Computed values

r2SCAN gives the (112) surface of Ca7PtTa16O48 [I4/mmm] an E_surf of 1.28 J m⁻².

r2SCAN+rVV10 gives the (110) surface of Cs3MgCl5 [I4/mcm] an E_surf of 0.28 J m⁻².

r2SCAN gives the (01-11) surface of sodium silver magnesium telluride (Na2Ag3MgTe4) [No. 164] an E_surf of 0.26 J m⁻².

r2SCAN gives the (100) surface of lithium bismuth tantalum oxide (Li6BiTaO8) [No. 3] an E_surf of 0.82 J m⁻².

r2SCAN+rVV10 predicts that the (110) surface of zirconium nickel tin germanide (Zr4Ni4SnGe3) [No. 215] (spin polarization neglected) has an E_surf of 2.55 J m⁻².

r2SCAN gives the (100) surface of CaNi2In2 intermetallic [No. 12] (spin polarization neglected) an E_surf of 0.86 J m⁻².

r2SCAN predicts that the (130) surface of YNi4Ru intermetallic [No. 65] has an E_surf of 2.12 J m⁻².

r2SCAN+rVV10 predicts that the (10-14) surface of ZnInAsSe [R3m] has an E_surf of 0.75 J m⁻².